the protonolysis reaction TiBr₄ + (CH₃)₃CNH₂ → Ti((CH₃)₃CNH)Br₃ + HBr in the gas phase was studied in r2SCAN-D4//ωB97X-D3(BJ) (remark: the same calculation in ωB97M-V missed its lab check on transition metals' reaction enthalpies), where its ΔH_rxn at 298 K equals 41.8 kJ mol⁻¹. Within r²SCAN, an O atom (bonded to 4 In; 2.35 Å from the defect) at an O vacancy (charge 0; the missing O was bonded to 3 In and 1 Zn; nearest metals Zn at 1.5 Å, In at 2.0 Å, In at 2.4 Å, In at 2.7 Å and In at 3.4 Å) in amorphous In-Ga-Zn oxide (In:Ga:Zn = 3:1:2) (remark: not checked against measurements; a learned potential made the glass; includes a lasting rearrangement of the glass; with the core hole its sign may differ) is found to have an initial-state contribution to the O 1s binding energy shift from the average over O atoms in the defect-free film of 0.29 eV and a defect-induced initial-state shift in the O 1s binding energy of the same atom of 0.00 eV. polar o-Hf₀.₅Zr₀.₅O₂ with 12.5% of the cations replaced by Sm and 3.12% of the O sites left vacant as compensation (σ = 0, Hf₁₄Zr₁₄Sm₄O₆₂ SQS (one configuration), monodomain, direction 1 = longest axis, direction 3 = +P defined from the fluorite structure) was studied in r²SCAN (remark: not checked against measurements; the polar phase is strongly distorted; functionals disagree widely), where its 33 component of the piezoelectric stress tensor e equals 0.06 C/m2. Within ωB97M-V//ωB97X-D3(BJ), the gas-phase reaction TiBr₄ + N₂H₄ → Ti(NH₂NH)Br₃ + HBr (remark: this method missed its lab check on activation energies; one step's saddle wasn't found in DFT) is found to have a relative enthalpy ΔH of the singlet TS in step 2 of 2 at 298 K (separated reactants as zero) of -11.4 kJ mol⁻¹. the reaction CH2CHCHCH2* + O* → CH2CHCHCH* + OH* on Ru(0001) was studied in harmonic transition-state theory on RPBE//rev-vdW-DF2, where its lg(kf/s⁻¹) at 200 °C, site-normalised, unit coverages equals -1.2, its lg(kf/s⁻¹) at 300 °C, site-normalised, unit coverages equals 1.4, its lg(kf/s⁻¹) at 400 °C, site-normalised, unit coverages equals 3.2 and its log10 of the reverse rate constant in s⁻¹ at 300 °C, per site at unit coverages equals 4.3. Within r2SCAN+rVV10, the reaction O-H* + Hf(NMe2)4 → O-Hf(NMe2)3* + HNMe2 (Hf(NMe2)4 = tetrakis(dimethylamido)hafnium) at a full inhibitor layer of bis(dimethylamino)dimethylsilane (bound by SiMe2(NMe2)2 + H* → SiC4H12N* + C2H7N; 1.4 per nm²) on Cu₂O(100) with 5.6 bridging OH per 100 Å² (model for the native oxide on copper) (A = 1.43 nm² per cell) (remark: an unconfirmed saddle) is found to have a Bader partial charge on the reacting O atom in the transition-state structure of -1.23 e, a Bader partial charge on the reacting H atom in the transition-state structure of 0.58 e, a Bader partial charge on the reacting Hf atom in the transition-state structure of 2.44 e and a Bader partial charge on the reacting N atom in the transition-state structure of -1.27 e. O2 adsorbed on bare In0.5Ga0.5As(110) (coverage 0.69 per nm², intact) was studied in HSE06-D3//r2SCAN+rVV10 (remark: the same calculation in r2SCAN+rVV10 missed its lab check; the alloy is an ordered stand-in; a bond of the surface opens), where its binding energy to the surface (negative if bound) equals -0.74 eV. An O atom (bonded to 2 In and 2 Zn; 3.26 Å from the defect) at interstitial H (charge +1; as a hydroxyl; nearest metals Ga at 2.3 Å, Zn at 2.5 Å, Zn at 2.5 Å, In at 2.6 Å and Zn at 2.7 Å) in amorphous InGaZnO4 was studied in r²SCAN (remark: not checked against measurements; a learned potential made the glass; without the cell's charged background, about 0.2 eV higher per unit of positive charge; with the core hole its sign may differ), where its initial-state contribution to the O 1s binding energy shift from the average over O atoms in the defect-free film equals -0.32 eV and its defect-induced initial-state shift in the O 1s binding energy of the same atom equals -0.04 eV. Within DFT-LDA, cation-codoped polar orthorhombic Hf₀.₅Zr₀.₅O₂ containing Ca (6.25% of cation sites) and Nb (12.5% of cation sites) (σ = 0, Hf₁₃Zr₁₃Nb₄Ca₂O₆₄ SQS (one configuration), monodomain, direction 1 = longest axis, direction 3 = +P defined from the fluorite structure) (remark: not checked against measurements) is found to have a 33 component of the piezoelectric strain tensor d of -3.6 pm/V, a 31 component of the piezoelectric strain tensor d of -1.4 pm/V, a 32 component of the piezoelectric strain tensor d of -2.5 pm/V, a 15 component of the piezoelectric strain tensor d of -1.1 pm/V, a 24 component of the piezoelectric strain tensor d of 10.6 pm/V and a d33,f of a substrate-clamped film along the c axis of -5.02 pm/V. Within r2SCAN+rVV10//rev-vdW-DF2, Mo(acac)2 adsorbed on Mo(110) (acac: acetylacetonate) (remark: the same calculation in rev-vdW-DF2 missed its lab check) is found to have a ΔE_form (ref. Mo(s), CH₄(g), H₂O(g), H₂(g)) of 6.20 eV. outward diffusion of O at the ferromagnetic Co(0001) surface (O areal density 2.1 nm⁻², from the energetically preferred site 2.15–4.3 Å below the surface to that in the top 2.15 Å) was studied in rev-vdW-DF2 + harmonic transition-state theory, where its log₁₀[k(200 °C)/s⁻¹] equals -5.4, its log₁₀[k(300 °C)/s⁻¹] equals -2.2 and its log₁₀[k(400 °C)/s⁻¹] equals 0.0. Within LAK, AlScCu₂ (Fm-3m, cubic) (r2SCAN-relaxed structure) is found to have a ballistic conductance per unit area across the (001) plane of 0.549 ×10¹⁵ S/m², a ballistic conductance per unit area across the (110) plane of 0.573 ×10¹⁵ S/m² and a ballistic conductance per unit area across the (111) plane of 0.611 ×10¹⁵ S/m². a 3C-SiC crystal (F-43m) with 1.8×10²¹ antimony atoms per cubic centimeter incorporated on 3.7% of its silicon sites (periodic dopants in charge state q = 0, undoped lattice parameters from r2SCAN, w/o SOC) was studied in HSE06 on r2SCAN geometries (remark: this method missed its lab check), where its computed doping-induced band gap change between the host-like band edges equals -0.094 eV. Within B2GP-PLYP-D3(BJ)//ωB97X-D3(BJ), the gas-phase dissociative electron attachment e⁻ + InMe(NHtBu) → In(NHtBu) + CH3⁻ (remark: not checked against measurements) is found to have a thermodynamic energy threshold E_thr at 0 K of 0.72 eV. Within r2SCAN+rVV10//rev-vdW-DF2, the reaction TiCl4* + SiCl3* → TiCl3* + SiCl4* on Si-terminated C49-TiSi2(021) (axes a < c < b) (remark: the same calculation in rev-vdW-DF2 missed its lab check; the path may rise further; only an estimate, as no saddle converged; further bonds break past the saddle) is found to have a ΔE‡ from the separately adsorbed reactants of 0.03 eV. A Zn atom (bonded to 4 O at 1.93 to 2.32 Å) in gallium zinc oxide (amorphous, 5 Ga per 1 Zn) (no defects, quench #1) was studied in LAK on r2SCAN geometries (remark: such values missed their lab check; a learned potential made the glass), where its ⁶⁷Zn quadrupole coupling C_Q (eQV_zz/h) equals 29.5 MHz. Within DFT-LDA, tetragonal (P42/nmc) HfO2 (clamped to the polar phase's (101) plane at +3% biaxial strain, in its own lowest orientation) (remark: the same calculation in r2SCAN+rVV10 missed its lab check; the tetragonal cell is distorted, and is tetragonal only on average) is found to have a mean static dielectric constant at fixed strain of 26.2, a static permittivity normal to the film at fixed strain, with its fourfold axis at about 45° to the film's normal of 23.7, a smallest principal component of the clamped static dielectric tensor of 18.9, an intermediate principal value of the clamped static dielectric tensor of 27.2 and a greatest principal value of the static relative permittivity tensor at zero strain change of 32.4. Within r2SCAN + a Boltzmann size-effect model, C11b tungsten disilicide (monocrystalline, zero surface specularity, mean over crystallographic orientations) (remark: not checked against measurements; its bulk resistivity comes from a calculation that missed its lab check) is found to have a 295 K resistivity of a 5 nm-thick film of 55.7 μΩ-cm, a 295 K resistivity of a 10 nm-thick film of 35.3 μΩ-cm, a 295 K resistivity of a 20 nm-thick film of 23.9 μΩ-cm and a 295 K resistivity of a 50 nm-thick film of 16.2 μΩ-cm. Within DD-PBE0 + transition-state theory with r2SCAN prefactors, H_i defect in amorphous In-Ga oxide, cation ratio In:Ga = 2:1 (180-atom supercell, sample 3) (remark: a learned potential made the glass; the activation energy is too high, to judge by measurements) is found to have a log10(D [cm²/s]) (q = +1, T = 100 °C) of -20.7, a log10(D [cm²/s]) (q = +1, T = 200 °C) of -16.6, a log10(D [cm²/s]) (q = +1, T = 300 °C) of -13.8 and a log10(D [cm²/s]) (q = +1, T = 400 °C) of -11.9. An isolated [111] wire in vacuum, 0.57 nm in diameter, of AlIr (Pm-3m, cubic) (periodic Al₅Ir₅ cell of 10 atoms, current parallel to the wire, at 300 K) was studied in r²SCAN (remark: not checked against measurements), where its ballistic Landauer conductance at μ − EF = -0.2 eV equals 0.349 G₀, its ballistic Landauer conductance at μ − EF = -0.1 eV equals 1.62 G₀, its ballistic Landauer conductance at μ − EF = +0.1 eV equals 2.52 G₀ and its ballistic Landauer conductance at μ − EF = +0.2 eV equals 2.95 G₀. Within scalar-relativistic MP2, the isolated neutral Li–Tl diatomic system (lowest electronic state found, head-on collision, vs. center-of-mass energy) (remark: not checked against measurements; lacks spin-orbit coupling, which matters here) is found to have a minimum interatomic separation R_min in a collision at 1 eV of 1.951 Å, a minimum interatomic separation R_min in a collision at 3 eV of 1.692 Å, a minimum interatomic separation R_min in a collision at 10 eV of 1.369 Å, a minimum interatomic separation R_min in a collision at 30 eV of 1.079 Å and a minimum interatomic separation R_min in a collision at 100 eV of 0.795 Å. Within r2SCAN+rVV10, a surface Cu atom (bonded to 9 Cu, and to C of the adsorbate; 0.1 Å above the adsorbate-free surface's top heavy atom; one of 3 alike) beside intact adsorbed CH2 on adsorbate-free Cu (111) facet (adsorption density 1.14 nm⁻²) is found to have a shortest Cu–Cu bond of 2.49 Å, a longest Cu–Cu bond length of 2.61 Å and a substrate–adsorbate bond distance d(Cu–C) of 2.01 Å. Within r²SCAN, an In atom (with a share of the trapped electrons; neighbours O at 2.06, 2.20, 2.32, 2.38 and 2.46 Å; nearest metal In at 2.96 Å; 2.99 Å from the defect) at interstitial H (charge -1; as a hydroxyl; nearest metals In at 2.4 Å, In at 2.5 Å, Ga at 2.8 Å, In at 2.9 Å and In at 3.0 Å) in amorphous In-Ga oxide (In:Ga = 1:1) (remark: such values missed their lab check, which had only other elements; a learned potential made the glass; it may ionize in a larger cell; metals trap two of the electrons, and in HSE06 such forms are almost never as stable as charge +1; includes a lasting rearrangement of the glass) is found to have a ¹¹⁵In C_Q of -344 MHz and a quadrupole asymmetry parameter η of 0.58. A Hf atom (bonded to 5 O at 2.06 to 2.28 Å, 1 F at 2.10 Å and 1 N at 2.45 Å; bonded to the added F; 2.6 Å into the monoclinic HfO2(010) from the electrode's outer plane) at F on O's site (2.1 Å into the monoclinic HfO2(010) from the electrode's outer plane) in a stack of MIM structure with a monoclinic HfO₂(010) dielectric and TiN(001) electrodes was studied in r2SCAN ΔSCF (remark: atoms' shifts narrowly missed their lab check; one small model of the interface; the stack has a lower, rebuilt form; includes a wider rearrangement of the stack; atoms move off their sites; a final state screened by an electron from the metal, up to 1 eV under the poorly screened one; the oxide's binding energies are probably too high), where its Hf 4f XPS binding energy difference (solid vs. Fermi level minus gas-phase HfF₄ vs. vacuum level) equals -8.07 eV. Within HSE06 ΔSCF on r2SCAN+rVV10 geometries, a C atom (bonded to N and 3 C; C-N 1.50 Å, C-C 1.52 to 1.53 Å) of intact adsorbed W(NtBu)2(NMe2)2 on bare, unpassivated (0001) surface of the α polymorph of Al₂O₃ (adsorption density 0.73 nm⁻²) (remark: not checked against measurements) is found to have a core-level C 1s binding-energy shift (relative to C bonded to N and 3 C in gaseous W(NtBu)2(NMe2)2) of 0.31 eV. the solution-phase reaction Si(CH₃)₂(NH₂)(NHSiH₃) + H₃PO₄ → Si(CH₃)₂(NH₂)(OP(O)(OH)₂) + SiH₃(NH₂) (solvent: water) (undissociated solutes at 1 mol L⁻¹ in pure water, no explicit solvent molecules) was studied in DLPNO-CCSD(T)/CBS//B3LYP-D4 plus ωB97M-V/SMD solvation (remark: checked against only a few measurements), where its change in Gibbs energy on reaction at 25 °C equals -74.2 kJ mol⁻¹. Within LAK on r2SCAN geometries, a Ga atom (bonded to 4 O; 3.66 Å from the defect) at interstitial H (charge -1; as H on metal; nearest metals Ga at 1.6 Å, Ga at 2.5 Å, In at 2.7 Å, Ga at 2.9 Å and Ga at 3.4 Å) in amorphous In-Ga-Zn-O (In:Ga:Zn = 1:4:1) (remark: such values missed their lab check; a learned potential made the glass; usually not the lowest form at this charge) is found to have a ⁷¹Ga C_Q of -7.9 MHz. An N atom (bonded to O, and to 2 Ni and Al of the surface) of intact adsorbed NO on bare NiAl(110) (coverage 1.08 per nm²) was studied in r2SCAN ΔSCF on r2SCAN+rVV10 geometries (remark: not checked against measurements), where its ΔEB(N 1s) relative to N bound to 3 H in NH₃(g), with the adsorbate-free work function φ added to the Fermi-referenced EB equals -2.24 eV, its N 1s binding-energy shift excluding final-state relaxation, with the pre-adsorption surface work function added (reference: N bonded to 3 H in gas-phase NH₃) equals 3.39 eV and its N 1s binding-energy shift due to final-state effects, relative to nitrogen bonded to 3 hydrogen atoms in gaseous NH₃, after adding the work function of the surface without adsorbates equals -5.63 eV. Within r2SCAN+rVV10, the 4-formula-unit SrTiO₃ perovskite supercell with 1 Ba substituted for Sr (stress-free, space group Pm, pseudocubic axes a ≤ b ≤ c) (remark: not checked against measurements; a lower form of the perovskite cell exists; omits the quantum motion that keeps real SrTiO3 non-polar; includes local shifts around the defects) is found to have a site-averaged Ti polar displacement δa of 0.038 Å, a mean polar off-centring of titanium along the b axis of 0.064 Å and a site-averaged Ti polar displacement δc of 0.064 Å. Within rev-vdW-DF2, ZrCl4 adsorbed on Si-terminated ZrSi2(021) (axes c < a < b) (remark: this method missed its lab check) is found to have a ΔE_ads (negative for stable adsorption) of -1.64 eV and a formation energy referenced to solid Zr and gas-phase HCl and H₂ of -7.15 eV. A surface O atom (bonded to Ir, and to C of the adsorbate; 0.7 Å above the adsorbate-free surface's top heavy atom) beside reacted Mo(CO)6 (split into C5MoO5 (on Ir and O) and CO (on Ir)) on Ir(111), with a quarter layer of O in fcc hollows (2×2) (coverage 0.98 per nm²) was studied in PBEsol ΔSCF on r2SCAN+rVV10 geometries (remark: its lab check passed, but had no case like this; other products may be lower), where its Fermi-referenced O 1s XPS binding energy calibrated to a single measured peak equals 530.95 eV. antipolar orthorhombic Hf₀.₅Zr₀.₅O₂ (Pbca) with 3.12 cat.% La, 3.12 cat.% Sc and charge-compensating oxygen vacancies (1.56% of O sites) (zero external stress, random alloy modelled by one Hf₁₅Zr₁₅LaScO₆₃ SQS) was studied in GGA-PBEsol (remark: not checked against measurements), where its energy relative to the polar orthorhombic Pca2_1 phase equals -12.4 meV per formula unit.